{"formula": "amorphous InGaZnO4", "case": "O atom (bonded to 1 In and 2 Ga; 2.78 Å from the defect) at an O vacancy holding one H (charge -1; as H on metal; the missing O was bonded to 3 In and 1 Zn; nearest metals Zn at 1.7 Å, In at 2.0 Å, In at 2.3 Å, In at 2.3 Å and Zn at 3.0 Å)", "xc": "r2SCAN meta-GGA", "remark": "such values missed their lab check; a learned potential made the glass; it may ionize in a larger cell; metals trap two of the electrons, and in HSE06 such forms are almost never as stable as charge +1", "NQCC C_Q for ¹⁷O [MHz]": 4.11, "η_Q": 0.53}